Simulation summary

## BeAl2SnAs4 [I-42m, tetragonal]
r2SCAN+rVV10 results
energy of formation: -0.43 eV/atom

## Ni2Cu49Ge6 [R-3, rhombohedral]
r²SCAN results
energy of formation: 0.00 eV/atom